First-principles data

amorphous InGaZnO4, O atom (bonded to 1 In, 2 Ga and 1 Zn; 3.18 Å from the defect) at an O vacancy holding one H (charge -1; as H on metal; the missing O was bonded to 2 In and 1 Zn; nearest metals In at 2.0 Å, In at 2.1 Å, Zn at 2.4 Å, Ga at 2.8 Å and Ga at 2.9 Å) by LAK on r²SCAN geometries (remark: such values missed their lab check; a learned potential made the glass; metals trap two of the electrons, and in HSE06 such forms are almost never as stable as charge +1) -> nuclear quadrupole coupling constant C_Q of ¹⁷O -2.65 MHz